First-principles data

AgAuCaLa [F-43m] by PBEsol => bulk elastic modulus 62 GPa